Simulation summary

With r2SCAN-D4//ωB97X-D3(BJ), we obtain for the gas-phase reaction of Sc(N(CH3)2)3 with SiH4 to form Sc(N(CH3)2)2(SiH3) and HN(CH3)2 (remark: not checked against measurements; the saddle lies below the separated products) an activation enthalpy at 298 K (from separated reactants, singlet path) of 24.1 kJ/mol. With r2SCAN-D4//ωB97X-D3(BJ), we obtain for the protonolysis reaction W(OH)Br4(g) + H2O(g) → W(OH)2Br3(g) + HBr(g) (remark: the same calculation in ωB97M-V missed its lab check on activation energies; strong spin-orbit coupling is left out) an activation enthalpy at 298 K (from separated reactants, doublet path) of -6.7 kJ/mol.